DFT results

r²SCAN+rVV10//rev-vdW-DF2 gives an adlayer of CH on Mo/Si-terminated tetragonal MoSi2(110) (1.25 nm² cell) (remark: not checked against measurements; the surface itself rearranges) an average formation energy per adsorbate with respect to CH4 and H2 gases, 8.8 adsorbates/nm² of 1.59 eV.
RPBE predicts that substitutional Ti on the Sc sublattice at the Σ3 (112)/[1-10] STGB in L1_2 Al3Sc (Γ = 1/1.64 atoms/nm²) (remark: not checked against measurements) has a segregation energy at the most stable site, relative to a substitutional site in bulk Al3Sc (negative = favorable segregation) of -0.41 eV.